Simulation summary

formula & space group & theory & result \\
\hline
tetragonal ordered Ge0.25Si0.75 & P-4m2 & DFT-PBEsol & incompressibility 88 GPa \\
YRh6Ge4 & P-6m2 & DFT-PBEsol & ΔEf -0.78 eV atom⁻¹ \\
orthorhombic ordered Sn0.4Ge0.6Te & Immm & MS-B86bl & ΔEf -0.13 eV atom⁻¹ \\
hexagonal Ti4AlSiC2 & P-6m2 & DFT-PBEsol & N(E) within ~0.2 eV of EF 0.384 states/eV per atom \\